Computed values

When N diffusion along the coincidence interface of Ru(0001) with Ti-terminated TiN(111) (matched at 16:13 surface cells, rotated by 13.9°, TiN strained by 0.3% and 0.3%) is calculated with RPBE (remark: the same calculation in r2SCAN missed its lab check; an idealized interface), the diffusion barrier of interstitial N along [21̄1̄0] is 2.30 eV and the diffusion barrier of interstitial N along [011̄0] is 2.30 eV. We ran HSE06 on a Pd_Ti center in rutile titanium dioxide (charge +2, spin 1, about Cs symmetry, nucleus: O with 3 Ti at 1.91 to 2.04 Å, 2.76 Å from the atom with the most spin, mean of 4 alike) (remark: a lower, rearranged state exists) and found that its l = 1 component of the spin population in the atom's PAW sphere is 0.018 electrons.